{"formula": "intermetallic Ca5Au2", "sg": "#2", "case": "hafnium replacing calcium (Hf_Ca) (3-fold site), 1 in 20", "xc": "HSE", "electronic density of states near the Fermi level (within about 0.4 eV) [states/eV per atom]": 0.684}